crystal, system, theory, minimum Ru-Rh distance [Å], Ru solute Bader net charge [e], extra boundary-normal displacement of the grains compared with the clean boundary (positive = expansion) [Å]
Ru at the Σ5 (210)[001] symmetric tilt grain boundary of Rh (fcc), "substituting for Rh, 3.1 solute atoms per nm²", r²SCAN, 2.34, 0.24, -0.03